First-principles data

Within r²SCAN on r²SCAN+rVV10 geometries, reacted F2 (split into 2 × F (on In)) on In₂O₃(111) (bixbyite, clean surface) (coverage 0.56 per nm²) (remark: other products may be lower) is found to have a vacuum-level shift upon adsorption (vs. the adsorbate-free surface) of 0.30 eV. Intact adsorbed Ru(EtCp)2 on bare AlN (101̄0) substrate (coverage 0.59 per nm²) was studied in r²SCAN on r²SCAN+rVV10 geometries (remark: partly dissociated, with a bond stretched by over 18%), where its vacuum-level shift upon adsorption (vs. the adsorbate-free surface) equals -0.61 eV. Within r²SCAN on r²SCAN+rVV10 geometries, intact adsorbed B2H6 on fluorinated (001) surface of monoclinic HfO₂ with a bridging F coverage of 7.6 nm⁻² (coverage 0.95 per nm²) (remark: one of several forms of this termination; the surface is metastable, as it has a lower form; at best metastable, as a reacted form is lower) is found to have a vacuum-level shift upon adsorption (vs. the adsorbate-free surface) of -0.33 eV. Intact adsorbed HfCl4 on bare, unpassivated (11̄02) surface of the α polymorph of Al₂O₃ (coverage 0.82 per nm²) was studied in r²SCAN on r²SCAN+rVV10 geometries, where its vacuum-level shift upon adsorption (vs. the adsorbate-free surface) equals 1.00 eV. Within r²SCAN on r²SCAN+rVV10 geometries, intact adsorbed IF5 on silanol-terminated SiO₂ (α-cristobalite, (101) face) with 4.9 single ≡Si–OH sites per nm² (coverage 0.61 per nm²) is found to have a vacuum-level shift upon adsorption (vs. the adsorbate-free surface) of 0.27 eV. Reacted HI (split into I (on Zr) and H (on O)) on pristine monoclinic ZrO₂(1̄11) (coverage 0.75 per nm²) was studied in r²SCAN on r²SCAN+rVV10 geometries (remark: other products may be lower), where its vacuum-level shift upon adsorption (vs. the adsorbate-free surface) equals 0.30 eV. Within r²SCAN on r²SCAN+rVV10 geometries, reacted Hf(NMe2)4 (split into C6H18HfN3 (on O) and C2H7N (with H from the slab, with no bond to the surface)) on GaN(101̄0) with one OH on each surface Ga atom and one H on each surface N atom (coverage 1.01 per nm²) (remark: other products may be lower) is found to have a vacuum-level shift upon adsorption (vs. the adsorbate-free surface) of -0.04 eV. Intact adsorbed SiMe3(NHSiMe3) on bare MgO (100) substrate (coverage 0.71 per nm²) was studied in r²SCAN on r²SCAN+rVV10 geometries, where its vacuum-level shift upon adsorption (vs. the adsorbate-free surface) equals -0.28 eV.